DFT results

DFT-PBEsol gives the potassium magnesium silver selenide KMgAgSe<sub>2</sub> in P2/c an average ε<sub>∞</sub> of 5.225 and a static refractive index n(0) averaged over directions of 2.286.
r2SCAN+rVV10 predicts that the La-Ti-Zn compound LaTi<sub>2</sub>Zn<sub>9</sub> in R-3m has an electronic density of states near the Fermi level (within about 0.4 eV) of 0.391 states/eV per atom, a spin polarization P close to the Fermi level of -9.07 % and a maximum local spin moment of 1.220 μ_B.